Calculated properties

compound; space group; system; theory; remark; result
zinc-blende InP; F-43m; Fe on In's site next to a vacancy of In, in the lowest form on its migration path; r²SCAN; "a rival form or path lies close; this method missed its lab check"; "relaxation volume (charge state -3, electron reservoir at the VBM) -30.4 Å3; V_rel (q = -3, E_F = CBM) -71.4 Å3"
NH2- and H-covered (10-10) face of GaN (one NH2 on each topmost gallium, one H on each topmost nitrogen); -; etch step *Ga + *NH2 + HF(g) + H2O(g) → *Ga-F + H2O(g) + NH3(g) (HF turning NH2 into NH3, with H2O as the proton's relay), computational cell spanning 0.99 nm² in the surface plane; RPBE//r2SCAN+rVV10; "not checked against measurements; a better way to the gas may need less"; total desorption energy of the two gaseous products -0.71 eV
Ag segregated to the coincidence interface between Cu(111) and W(110); -; solute coverage 1 atom per 1.11 nm², 10:8 coincidence cell, 5.3° rotation, W strained -0.3% and -2.3%; r²SCAN; "this method missed its lab check; an idealized interface, with no sites tried inside the W; the conductor would break within itself first"; "Rice-Wang change in work of separation per solute atom, solute on the W fracture surface (negative if embrittling) -0.55 eV; change in ideal work of separation per area, solute remaining on the W surface -0.08 J/m^2"
monoclinic HfO2(001) on amorphous SiO2; -; "O atom (bonded to 3 Hf at 2.02 to 2.22 Å; 2.2 Å from the defect's centre; 3.1 Å into the monoclinic HfO2 from the interface) at an O vacancy (charge +2; 2.5 Å into the monoclinic HfO2 from the interface) in a stack"; HSE; one small model of the interface; q_IAO(O) in the ground state -0.77 e
rearranged form of bare C54-TiSi2(001), after adsorbing 15.3 S per nm²; -; reaction H2S(g) → S(surface) + H2(g), 1.57 nm² cell; rev-vdW-DF2//r2SCAN+rVV10; "not checked against measurements; a rebuilt layer, which a real surface needn't reach"; mean differential reaction energy over the range from zero to this coverage -1.27 eV
bare β-Si3N4 (0001) surface; -; "surface N atom (bonded to 2 Si, and to C and Co of the adsorbate; 0.3 Å below the adsorbate-free surface's top heavy atom) beside intact adsorbed dicobalt hexacarbonyl tert-butylacetylene, adsorption density 0.67 nm⁻²"; r2SCAN ΔSCF on r2SCAN+rVV10 geometries; "its lab check passed, but had no case like this; the surface is metastable, as it has a lower form; partly dissociated, with a bond stretched by over 18%; at best metastable, as a reacted form is lower; a bond of the surface opens"; "binding energy E_b of the nitrogen 1s level with respect to the vacuum level of the surface without adsorbates (calibrated to one measured line) 404.07 eV; N 1s binding energy shift relative to the substrate peak 1.44 eV; N 1s BE shift from the substrate line (initial-state part only) 1.75 eV; final-state term of ΔE_B(N 1s) relative to the substrate peak -0.31 eV"
adsorbate-free GaAs(111)A in its (2×2) phase; -; "reaction Ga(CH3)3(g) → Ga(CH3)2* + CH3* (dissociative adsorption; Ga(CH3)2 goes to the As atom and CH3 to the Ga atom) at two bonded surface atoms (bare Ga and bare As), cell cross-section 1.66 nm² parallel to the surface"; HSE06-D3(BJ)//r2SCAN+rVV10; r2SCAN+rVV10 missed its lab check on barriers; "surface reaction barrier from the adsorbed reactant, E_act 0.08 eV; transition state energy with respect to the isolated reactants -0.74 eV; reverse barrier 0.67 eV; overall kinetic barrier (largest cumulative energy climb between any state and a later one) 0.08 eV"
AlN(0001) with 0.75 ML NH2 and 0.25 ML NH3 on top Al sites; -; one impact of a neutral 25 eV Ar atom, incident along the normal, on a line that passes 0.88 Å from H 0.5 Å above the top and 0.77 Å from H 0.3 Å above the top, slab at 0 K, at the moment of the greatest force on the projectile; r2SCAN molecular dynamics; one trajectory, not a mean; "net force on the projectile 22.9 eV/Å; distance between the projectile and the nearest N atom 1.73 Å; projectile position along the inward surface normal, with the highest host atom as zero -1.39 Å"
Ir(211) surface under thermal ALD of Ir with Ir(CH2CHCH2)(CO)3, O3 and H2 supplied in turn; -; doses: 10 Pa for 2 s then 100 Pa for 10 s then 100 Pa for 10 s, with 5 s purges; a mean-field microkinetic model on r2SCAN+rVV10//rev-vdW-DF2 (worse than guessing on published processes); "this model missed its lab check; every site acts as a step edge in the model; the precursor already loosens a ligand as it lands; the model has no sink for the precursor's carbon, so any that stays limits growth; no sign that the precursor is stable; the window has gaps; near this end, growth that counts as self-limited may still rise with the dose"; top of the ALD temperature window over a 50 to 400 °C sweep 100 °C
tetragonal ordered In0.5Al0.5P; P-4m2; Sr substituting for In; r²SCAN; -; "Sr–P nearest-neighbour bond length for charge 0 2.81 Å; off-center displacement of Sr (charge state 0) 0.34 Å; Sr–P nearest-neighbour bond length for charge -1 2.82 Å; off-center displacement of Sr (charge state -1) 0.03 Å"
bare TiN(100); -; "surface N atom (bonded to 5 Ti, and to Si of the adsorbate; 0.3 Å above the adsorbate-free surface's top heavy atom) beside intact adsorbed SiMeCl3, coverage 0.86 per nm²"; r2SCAN ΔSCF on r2SCAN+rVV10 geometries; "its lab check passed, but had no case like this; at best metastable, as a reacted form is lower"; "N 1s binding energy (referenced to the Fermi level, calibrated to one measured line) 397.63 eV; N 1s binding energy shift relative to the substrate peak 0.41 eV; N 1s BE shift from the substrate line (initial-state part only) 0.07 eV; final-state term of ΔE_B(N 1s) relative to the substrate peak 0.34 eV"
bare monoclinic ZrO2(-111); -; "C atom (bonded to H, N and 2 C; one of 2 alike) of intact adsorbed SiH3(NiPr2), coverage 0.75 per nm²"; r2SCAN ΔSCF on r2SCAN+rVV10 geometries; its lab check passed, but had no case like this; binding energy E_b of the carbon 1s level with respect to the vacuum level of the surface without adsorbates (calibrated to one measured line) 290.25 eV
surface reaction MoOCl4_ad → MoCl4_ad + O_ad on Si-terminated MoSi2(112) (tetragonal phase) in the presence of 5.6 coadsorbed I per nm²; -; 1.24 nm² of surface per periodic cell; RPBE//rev-vdW-DF2; "the barrier may be too high, as the path starts above the reactants' lowest state; the surface itself rearranges; the layer rearranges into a higher form than its reference, and a lower one may exist; the search may have missed a lower arrangement of the layer; it binds differently on the clean surface; the clean surface's value is doubtful"; TS energy shift, covered minus clean surface, gas-referenced 3.99 eV
gas-phase protolysis Ni(CH2CHCH2)Cp + CH3CH(CH3)OH → Ni(CH3CH(CH3)O)Cp + CH3CHCH2; -; -; PBE0-D3(BJ)//ωB97X-D3(BJ); the same calculation in ωB97M-V missed its lab check on transition metals' reaction enthalpies; ΔH_rxn at 298 K 9.6 kJ/mol
an O vacancy near the interface of amorphous Al2O3 on amorphous SiO2; -; 0.5 Å into the amorphous Al2O3 from interface 2; TASK; "one site in one model; shallow levels aren't counted; includes a wider rearrangement of the stack; a lower structure may be missing"; "stable charge state at the a-Al2O3 VBM 2 e; stable charge state with the Fermi level at the conduction band minimum of a-Al2O3 0.00 e"
monoclinic hafnium dioxide; -; defect pair of Lu substituting for Hf and C substituting for O, lowest formation energy configuration for each q; HSE; "the supercell may bias an open shell's anisotropy; its two charges lie on unlike sites or axes; not checked against measurements"; "CTL (+3/+2) referenced to the valence band edge, cell volume changed hydrostatically by -1.5% 2.556 eV; CTL (+3/+2) referenced to the valence band edge, cell volume changed hydrostatically by +1.5% 2.812 eV; (+3/+2) charge transition level above the VBM at -2% biaxial strain in the (001) plane 2.645 eV; (+3/+2) charge transition level above the VBM at +2% biaxial strain in the (001) plane 2.723 eV; (+3/+2) charge transition level above the VBM at -1% strain under uniaxial stress along [100] 2.704 eV; (+3/+2) charge transition level above the VBM at +1% strain under uniaxial stress along [100] 2.658 eV"
cluster of 5 Sn atoms on the bare ZrN(100) surface; -; lowest-energy geometry found, no chemical reaction with the support; RPBE; "the same calculation in r2SCAN+rVV10 missed its lab check; the program warned about an electronic state"; detachment energy of one atom to an isolated adatom 0.05 eV
4H-carborundum; -; defect pair of a C monovacancy and P substituting for Si, on the hexagonal site of Si and the quasi-cubic site of C, magnetic moment 0 μB at charge +3 and 1 μB at charge +2, metastable configuration at charge +2; HSE; "the pair isn't bound at some charges; such values missed their lab check"; "relaxation energy in charge state +3, from the equilibrium geometry of charge state +2 0.51 eV; Huang–Rhys factor S for relaxation in charge state +3 from the geometry of charge state +2 14; energy of the effective phonon mode at charge +3, 1D configuration coordinate for the +3/+2 transition 32 meV; relaxation energy in charge state +2, from the equilibrium geometry of charge state +3 0.53 eV; Huang–Rhys factor S for relaxation in charge state +2 from the geometry of charge state +3 14; energy of the effective phonon mode at charge +2, 1D configuration coordinate for the +3/+2 transition 34 meV"
2-atom Bi nanocluster on the clean (10-10) face of wurtzite-type ZnO; -; lowest-energy flat-lying configuration; r2SCAN+rVV10; -; "closest Bi···Bi contact within the cluster 2.87 Å; minimum distance to surface O atoms 2.24 Å; sum of the Bader charges of the cluster atoms 0.70 e; Hirshfeld-partitioned net spin moment on the supported cluster 0.0 μB; adhesion energy of the cluster to the support, without cluster relaxation energy (positive = attractive) 2.33 eV"
non-crystalline In–Ga–Zn oxide with [In]:[Ga]:[Zn] = 2:1:3; -; "O atom (bonded to 2 In and 2 Zn; 3.87 Å from the defect) at interstitial H (charge -1; as H on metal; nearest metals In at 1.9 Å, In at 2.5 Å, In at 2.5 Å, Zn at 2.5 Å and Ga at 2.7 Å)"; r²SCAN; "not checked against measurements; a learned potential made the glass; usually not the lowest form at this charge; without the cell's charged background, about 0.2 eV higher per unit of positive charge; with the core hole its sign may differ"; "O 1s binding energy shift in the initial-state approximation, relative to the O mean in the pristine film -0.18 eV; O 1s binding energy shift in the initial-state approximation, relative to the same atom without the defect -0.06 eV"
gaseous GaMe3(CO); -; name: carbonyltrimethylgallium; binary-encounter-Bethe (BEB) theory on G0W0 levels//ωB97X-D3(BJ); not checked against measurements; "⟨σ_ion v⟩ for Maxwellian electrons at kT_e = 2 eV 3.8e-16 m³/s; ⟨σ_ion v⟩ for Maxwellian electrons at kT_e = 3 eV 3.1e-15 m³/s; ⟨σ_ion v⟩ for Maxwellian electrons at kT_e = 5 eV 2e-14 m³/s; ⟨σ_ion v⟩ for Maxwellian electrons at kT_e = 10 eV 1.1e-13 m³/s"
gaseous Mg(OH)(acac); -; name: (acetylacetonato)(hydroxo)magnesium; PBE0-D3(BJ)//ωB97X-D3(BJ); not checked against measurements; "vertical ionization energy 8.73 eV; adiabatic ionization energy 8.47 eV; adiabatic electron affinity (AEA) 0.34 eV; vertical detachment energy (VDE) of the anion 0.64 eV"
reaction Al(CH3CH(CH2)CH3)(Me-amd)* → Al(CH3CH(CH2)CH3)* + Me-amd* on Al-terminated NiAl(100); -; Me-amd: N,N'-dimethylacetamidinate; harmonic transition-state theory on rev-vdW-DF2; "this method missed its lab check on barriers; DFT didn't follow the whole path"; "log10 of the forward rate constant in s⁻¹ at 200 °C 4.9; log10 of the forward rate constant in s⁻¹ at 300 °C 6.3; log10 of the forward rate constant in s⁻¹ at 400 °C 7.4; log10 of the reverse rate constant in s⁻¹ at 300 °C, per site at unit coverages 4.2"
Nb-site Zn in amorphous Ni60Nb40; -; averaged over sites; r²SCAN; "not checked against measurements; a learned potential made the glass; only 2 sites gave a value"; energy of substitution with Zn and Nb chemical potentials taken from the bulk elements 0.23 eV
cubic rhodium monosilicide (RhSi); P213; free-standing [111] nanowire (d = 1.3 nm), periodic Rh42Si42 cell of 84 atoms, current parallel to the wire, at 300 K; r²SCAN; "not checked against measurements; partly reconstructed from the ideal cut"; "conductance in the ballistic limit 2.01 G₀; ballistic electrical conductance divided by cross-section area 0.117 ×10¹⁵ S/m²; ballistic conductance per area normalized to the bulk value 1.17; σ/σ_bulk (same constant τ) 0.381"
HfI4 + (CH3)3CNH2 → Hf((CH3)3CNH)I3 + HI (protonolysis, gas phase); -; -; PBE0-D3(BJ)//ωB97X-D3(BJ); the same calculation in ωB97M-V missed its lab check on transition metals' reaction enthalpies; ΔH_rxn at 298 K 46.5 kJ/mol
amorphous SiO2 film with Mo(110) top and bottom electrodes and 1.8 × 10¹⁴ cm⁻² of extra oxygen; -; "Si atom (bonded to 3 O at 1.64 to 1.70 Å and 1 N at 1.74 Å; bonded to the added N; 3.0 Å into the amorphous SiO2 from the electrode's outer plane) at N on O's site (1.5 Å outside the electrode's outer plane) in a stack"; r2SCAN ΔSCF; "atoms' shifts narrowly missed their lab check; one small model of the interface; the stack has a lower, rebuilt form; the shift's zero is unsure by a few tenths of an eV; the frozen core made Si's shifts 12% too large in test molecules"; Si 2p XPS peak shift toward higher binding energy relative to the mean line of defect-free a-SiO2 at 3–5.5 Å from the metal -1.12 eV
α-Al2O3; R-3c; Au on Al's site, charge +1, spin 1/2, about C1 symmetry, nucleus: Al with 6 O at 1.82 to 2.02 Å, 2.86 Å from the atom with the most spin; r2SCAN on HSE06 geometries; -; "²⁷Al quadrupolar coupling constant -2.34 MHz; net unpaired spin inside the atomic Voronoi polyhedron -0.003 electrons"
rutile titania; P42/mnm; Ta substituting for Ti, charge 0, spin 1/2, about C2v symmetry, nucleus: Ti with 6 O at 1.92 to 2.00 Å, 3.56 Å from the atom with the most spin, mean of 2 alike; PBEsol on HSE06 geometries; "hardly checked against measurements for such a metal; the defect's images may have set the spin's place; the orbital term is left out, and may be large"; dipolar hyperfine constant T for ⁴⁷Ti (A∥ = a_iso + 2T) -0.35 MHz
a-InGaO (In:Ga = 1:1); -; "O atom (bonded to 3 In and 1 Ga; 3.24 Å from the defect) at an O vacancy (charge 0; the missing O was bonded to 2 In and 2 Ga; nearest metals Ga at 1.3 Å, In at 1.9 Å, In at 2.2 Å, Ga at 2.6 Å and Ga at 3.6 Å)"; r²SCAN; "not checked against measurements; a learned potential made the glass; with the core hole its sign may differ"; "O 1s binding energy shift in the initial-state approximation, relative to the O mean in the pristine film -0.23 eV; O 1s binding energy shift in the initial-state approximation, relative to the same atom without the defect 0.03 eV"
h-boron nitride; P63/mmc; defect pair of a H interstitial defect and C substituting for N, at the measured lattice, charge 0, atom: C with 1 H at 1.11 Å and 3 B at 1.52 Å, part of the defect; HSE06 ΔSCF on r2SCAN geometries; such values missed their lab check; C 1s core-level shift with respect to C_N in the -1 charge state 3.09 eV
Al(CH3)2Cp adsorbed on Al-terminated D023-ZrAl3(110); -; -; detailed balance with unit sticking on rev-vdW-DF2; "this method missed its lab check on binding energies; some starts fell apart, so it may be short-lived"; "log10 of the thermal desorption rate constant k_des in s⁻¹ at 200 °C 4.2; log10 of the thermal desorption rate constant k_des in s⁻¹ at 300 °C 6.7; log10 of the thermal desorption rate constant k_des in s⁻¹ at 400 °C 8.5"